We ran B3LYP-D4/C-PCM with no outer waters on [Hf(CH3O3S)(OH)3(H2O)2] in water (distorted octahedral, singlet, ligand bound by 1 sulfuryl O; ligand, in any protonation state: methanesulfonate) and found that its bond length from Hf to the ligand's sulfuryl O is 2.208 Å, its bond distance between hafnium and the hydroxyl oxygen is 1.996 Å, its shortest Hf–Ow bond distance is 2.316 Å and its longest Hf–water bond distance is 2.326 Å.